Computed values

r2SCAN+rVV10 with HSE06 band edges run on CsCl-type thallium chloride (100) with a fcc platinum(100) overlayer (remark: this method failed a lab check: a barrier's change between two metals on one substrate) finished: n-SBH = 1.10 eV, p-SBH = 1.17 eV
r2SCAN+rVV10 with HSE06 band edges run on nickel(001) on a magnesium tungstate (010) substrate finished: n-SBH = 0.731 eV
r2SCAN+rVV10 with HSE06 band edges run on nickel(001) on a Pb-terminated lead titanate (100) substrate finished: n-SBH = 1.28 eV
r2SCAN+rVV10 with HSE06 band edges run on vanadium(110) on a beryllium aluminate (100) substrate finished: n-SBH = 4.07 eV
r2SCAN+rVV10 with HSE06 band edges run on cubic lithium bromide (100) with an orthorhombic Ta3S2(010) overlayer (remark: this method failed a lab check: a barrier's change between two metals on one substrate) finished: n-SBH = 4.08 eV, p-SBH = 2.06 eV
r2SCAN+rVV10 with HSE06 band edges run on osmium(0001) on a Ti-terminated lead titanate (100) substrate finished: n-SBH = 0.618 eV
r2SCAN+rVV10 with HSE06 band edges run on tungsten(110) on an indium tantalate (010) substrate finished: n-SBH = 1.00 eV
r2SCAN+rVV10 with HSE06 band edges run on monoclinic boron carbide (010) with a tetragonal Hf5Te4(110) overlayer (remark: this method failed a lab check: a barrier's change between two metals on one substrate) finished: n-SBH = 1.91 eV, p-SBH = 1.88 eV
r2SCAN+rVV10 with HSE06 band edges run on tetragonal hafnium oxide (100) with a hexagonal titanium(0001) overlayer, coincidence cell 4 (remark: this method failed a lab check: a barrier's change between two metals on one substrate) finished: n-SBH = 1.07 eV, p-SBH = 5.23 eV
r2SCAN+rVV10 with HSE06 band edges run on rhombohedral alumina(01-12) with a rock-salt indium monotelluride (100) overlayer (remark: this method failed a lab check: a barrier's change between two metals on one substrate) finished: n-SBH = 4.23 eV, p-SBH = 3.96 eV
r2SCAN+rVV10 with HSE06 band edges run on Pbcn W2C(101) on F-43m BAs(111)B, fit 2 (remark: this method failed a lab check: a barrier's change between two metals on one substrate) finished: n-SBH = 1.29 eV, p-SBH = 0.463 eV
r2SCAN+rVV10 with HSE06 band edges run on tin selenide monolayer contacted by bismuth(01-12) (remark: this method failed a lab check: a barrier's change between two contacts, against spectra) finished: n-SBH = 0.806 eV, p-SBH = 0.739 eV
r2SCAN+rVV10 with HSE06 band edges run on ruthenium aluminide (110) on an aluminum fluoride (01−12) substrate finished: n-SBH = 2.01 eV
r2SCAN+rVV10 with HSE06 band edges run on hexagonal aluminum nitride (10-10) with a fcc silver(100) overlayer (remark: this method failed a lab check: a barrier's change between two metals on one substrate) finished: n-SBH = 3.18 eV, p-SBH = 2.47 eV
r2SCAN with HSE06 band edges run on Y3Si5/aluminum phosphide (001) interface (remark: this method failed a lab check: a barrier's change between two contacts on one III–V crystal; this method failed a lab check: a barrier's change between two nitrides or other such compounds on Si or Ge) finished: n-SBH = 0.448 eV, p-SBH = 1.81 eV
r2SCAN+rVV10 with HSE06 band edges run on monolayer WSe2 on NbS2 (remark: this method failed a lab check: a barrier's change between two contacts, against spectra) finished: n-SBH = 1.91 eV, p-SBH = -0.157 eV
r2SCAN+rVV10 with HSE06 band edges run on cubic rubidium selenide (111) with a hexagonal titanium(0001) overlayer (remark: this method failed a lab check: a barrier's change between two metals on one substrate) finished: n-SBH = -0.344 eV, p-SBH = 2.98 eV
r2SCAN+rVV10 with HSE06 band edges run on Fd-3m NdMg2(100) on F-43m BP(100), fit 4 (remark: this method failed a lab check: a barrier's change between two metals on one substrate; 4f levels left out) finished: n-SBH = 1.05 eV, p-SBH = 0.895 eV
r2SCAN+rVV10 with HSE06 band edges run on cubic beryllium sulfide (110) with a fcc silver(111) overlayer (remark: this method failed a lab check: a barrier's change between two metals on one substrate) finished: n-SBH = 1.34 eV, p-SBH = 2.74 eV
r2SCAN with HSE06 band edges run on LaGe on Si(110) finished: n-SBH = 0.465 eV, p-SBH = 0.654 eV
r2SCAN+rVV10 with HSE06 band edges run on cubic calcium oxide (100) with a tetragonal Ti5Si4(001) overlayer (remark: this method failed a lab check: a barrier's change between two metals on one substrate) finished: n-SBH = 1.65 eV, p-SBH = 3.66 eV
r2SCAN with HSE06 band edges run on osmium/indium phosphide (100) interface (remark: this method failed a lab check: a barrier's change between two contacts on one III–V crystal; this method failed a lab check: a barrier's change between two nitrides or other such compounds on Si or Ge) finished: n-SBH = 0.331 eV, p-SBH = 1.01 eV
r2SCAN+rVV10 with HSE06 band edges run on monolayer MoTe2 on Ti(0001) (remark: this method failed a lab check: a barrier's change between two contacts, against spectra) finished: n-SBH = 0.641 eV, p-SBH = 0.735 eV
r2SCAN+rVV10 with HSE06 band edges run on hexagonal aluminum nitride (11-20) with a hexagonal Ta2GaC(0001) overlayer, coincidence cell 3 (remark: this method failed a lab check: a barrier's change between two metals on one substrate) finished: n-SBH = 2.14 eV, p-SBH = 3.51 eV